Computed values

1. Lu4Zr3O12 in No. 2, hole transport: r²SCAN+SOC (remark: The holes are so heavy that they may hop rather than move in bands, which the calculation assumes) largest ratio of power factor to scattering time at room temperature 6.9 ×10¹⁰ W/(m K² s), largest ratio of power factor to scattering time at 600 K 8.3 ×10¹⁰ W/(m K² s), largest ratio of power factor to scattering time at 900 K 8.7 ×10¹⁰ W/(m K² s)
2. KMgP3O9 in No. 188, hole transport: HSE06+SOC largest ratio of power factor to scattering time at room temperature 12 ×10¹⁰ W/(m K² s), largest ratio of power factor to scattering time at 600 K 20 ×10¹⁰ W/(m K² s), largest ratio of power factor to scattering time at 900 K 23 ×10¹⁰ W/(m K² s)
3. Be2SeS in No. 122, negative charge carriers (e⁻): HSE06+SOC largest ratio of power factor to scattering time at room temperature 8.6 ×10¹⁰ W/(m K² s), largest ratio of power factor to scattering time at 600 K 24 ×10¹⁰ W/(m K² s), largest ratio of power factor to scattering time at 900 K 42 ×10¹⁰ W/(m K² s)
4. GaC4N2H4Cl3 in No. 15, negative charge carriers (e⁻): r²SCAN+SOC largest ratio of power factor to scattering time at room temperature 6.1 ×10¹⁰ W/(m K² s), largest ratio of power factor to scattering time at 600 K 6.6 ×10¹⁰ W/(m K² s), largest ratio of power factor to scattering time at 900 K 5.7 ×10¹⁰ W/(m K² s)
5. wurtzite-derived Mg2SbN3, hole transport: r²SCAN+SOC maximum power factor divided by relaxation time at room temperature with a Seebeck coefficient magnitude of at least 100 μV/K 9.0 ×10¹⁰ W/(m K² s)
6. HfZrSeS5 in No. 6, hole transport: HSE06+SOC largest ratio of power factor to scattering time at room temperature 14 ×10¹⁰ W/(m K² s), largest ratio of power factor to scattering time at 600 K 27 ×10¹⁰ W/(m K² s), largest ratio of power factor to scattering time at 900 K 39 ×10¹⁰ W/(m K² s)
7. GaAl2Sb3 in No. 9, hole transport: r²SCAN+SOC (remark: The undoped crystal's own electrons and holes change the coefficient by 10 μV/K or more up to 10¹⁸ per cm³ at 900 K, and the second set's often at heavier doping and lower temperature too. Those values hang on the gap, and on giving electrons and holes the same relaxation time. r2SCAN usually makes a gap too narrow. HSE06 gives these bands a gap of 1.35 eV) largest ratio of power factor to scattering time at room temperature 5.0 ×10¹⁰ W/(m K² s), largest ratio of power factor to scattering time at 600 K 16 ×10¹⁰ W/(m K² s), largest ratio of power factor to scattering time at 900 K 33 ×10¹⁰ W/(m K² s)
8. CdSnSbP in No. 24, negative charge carriers (e⁻): HSE06+SOC largest ratio of power factor to scattering time at room temperature 2.2 ×10¹⁰ W/(m K² s), largest ratio of power factor to scattering time at 600 K 8.0 ×10¹⁰ W/(m K² s), largest ratio of power factor to scattering time at 900 K 17 ×10¹⁰ W/(m K² s)